Calculated properties

crystal  symmetry  case  theory  remark  axial hyperfine parameter b of ⁹¹Zr (defined by A∥ = a + 2b) [MHz]
monoclinic ZrO2  P21/c  N on O's site next to Ta on Zr's site, charge +1, spin 1/2, on the O site with 3 Zr at a mean 2.09 Å, about C1 symmetry, nucleus: Zr with 6 O at 2.03 to 2.26 Å and 1 N at 2.25 Å, 2.25 Å from the atom with the most spin  HSE06  hardly checked against measurements for such a metal; this charge is never the stable one; the isotropic part lacks core polarization  0.53